r2SCAN+rVV10 run on C24H20N2O6 (P-1, No. 2) finished: Pugh's ratio B/G = 2.33, longitudinal wave velocity = 3.72 km s⁻¹, sound velocity v_T (shear mode) = 1.94 km s⁻¹, v_m = 2.18 km s⁻¹, θ_D = 310 K, amorphous limit of the lattice thermal conductivity = 0.97 W/(m·K)
r2SCAN run on MoV7 (R-3m, No. 166) (remark: metallic, and in good metals electrons carry most of the heat) finished: Pugh's ratio B/G = 5.49, longitudinal wave velocity = 5.47 km s⁻¹, sound velocity v_T (shear mode) = 2.09 km s⁻¹, v_m = 2.37 km s⁻¹, θ_D = 296 K, amorphous limit of the lattice thermal conductivity = 0.94 W/(m·K)
r2SCAN run on Pd6ScSi4 (P-6m2, No. 187) (remark: metallic, and in good metals electrons carry most of the heat) finished: Pugh's ratio B/G = 3.18, longitudinal wave velocity = 5.58 km s⁻¹, sound velocity v_T (shear mode) = 2.62 km s⁻¹, v_m = 2.95 km s⁻¹, θ_D = 357 K, amorphous limit of the lattice thermal conductivity = 0.99 W/(m·K)
r2SCAN+U run on CrIrO6Y (P-31c, No. 163) finished: Pugh's ratio B/G = 2.44, longitudinal wave velocity = 6.17 km s⁻¹, sound velocity v_T (shear mode) = 3.18 km s⁻¹, v_m = 3.56 km s⁻¹, θ_D = 462 K, amorphous limit of the lattice thermal conductivity = 1.3 W/(m·K)
r2SCAN run on Pd2PtSn (P4/mmm) (remark: metallic, and in good metals electrons carry most of the heat) finished: Pugh's ratio B/G = 2.80, longitudinal wave velocity = 4.48 km s⁻¹, sound velocity v_T (shear mode) = 2.20 km s⁻¹, v_m = 2.47 km s⁻¹, θ_D = 292 K, amorphous limit of the lattice thermal conductivity = 0.77 W/(m·K)
r2SCAN run on Ca2F18Zn7 (P-1, No. 2) finished: Pugh's ratio B/G = 2.55, longitudinal wave velocity = 4.72 km s⁻¹, sound velocity v_T (shear mode) = 2.39 km s⁻¹, v_m = 2.68 km s⁻¹, θ_D = 349 K, amorphous limit of the lattice thermal conductivity = 1.0 W/(m·K)
r2SCAN+U run on BaCoEr2O5 (Immm, No. 71) finished: Pugh's ratio B/G = 2.00, longitudinal wave velocity = 5.46 km s⁻¹, sound velocity v_T (shear mode) = 2.99 km s⁻¹, v_m = 3.33 km s⁻¹, θ_D = 417 K, amorphous limit of the lattice thermal conductivity = 1.1 W/(m·K)
r2SCAN run on NiPd7Pt4 (P-3m1) (remark: metallic, and in good metals electrons carry most of the heat) finished: Pugh's ratio B/G = 3.34, longitudinal wave velocity = 4.45 km s⁻¹, sound velocity v_T (shear mode) = 2.06 km s⁻¹, v_m = 2.32 km s⁻¹, θ_D = 281 K, amorphous limit of the lattice thermal conductivity = 0.79 W/(m·K)